crystal, symmetry, case, theory, remark, defect formation energy [eV], measured
ordered TiTa0.5Nb0.5Ru2, No. 166, "neutral Ru antisite on the Ta site, 32-atom supercell, elemental reference states", LDA, doubtful: it includes the strain energy of another functional's geometry, 1.25, -
Mo2SSe3, P3m1, "neutral S vacancy, 24-atom cell, from the pure elements", PBE+D3(BJ), -, 3.60, -
ordered TiSi0.75Ge0.25, No. 10, "neutral Si vacancy defect (site 1 of 3), 32-atom supercell, elemental reference states", PET-OMAD-S (machine-learned potential), -, 2.15, -
BC8 Si, -, "neutral vacancy, 32-atom supercell, elemental reference states", SCC-DFTB (tight binding), -, 2.32, Si (Fd-3m): vacancy formation energy = 3.6 eV (EPR)
TiSnS4 (titanium tin sulfide), No. 10, "neutral S antisite on the Sn site, 24-atom supercell, elemental reference states", SevenNet-l3i5 (machine-learned potential), doubtful: it includes the strain energy of another functional's geometry, 2.57, -
Ti5SiN8, No. 82, "neutral H interstitial defect, 28-atom supercell, elemental reference states", GGA-PBE, -, 0.19, -
W2MoS6 (tungsten molybdenum sulfide), -, "neutral W vacancy defect (site 1 of 2) in a sheet, 27-atom supercell, elemental reference states", GGA-PBE, -, 6.76, -
ordered Ga1.5Al0.5NAs, No. 35, "neutral Ga vacancy defect (site 2 of 2), 32-atom supercell, elemental reference states", PET-MAD-S 1.6 (machine-learned potential), -, 1.40, -